Calculations on Li2CeSnCl8 (P-1) with r²SCAN+rVV10 shifted to the HSE06 gap yield an onset of direct absorption at 10 per μm of 1.65 eV and an efficiency of an ideal solar cell 0.5 μm thick by direct absorption of 17.1 %.

Calculations on Ca6Rh5O15 (R32) with r²SCAN shifted to the HSE06 gap yield an onset of direct absorption at 10 per μm of 1.77 eV and an efficiency of an ideal solar cell 0.5 μm thick by direct absorption of 30.6 %.